Calculated properties

Within LDA, triclinic Ga6AsP4Sb (space group P1, No. 1) (remark: doubtful: it includes the strain energy of another functional's geometry) is found to have a mixing enthalpy with respect to Cm Ga6P5Sb and Cm Ga6As5Sb of 0.364 meV/atom.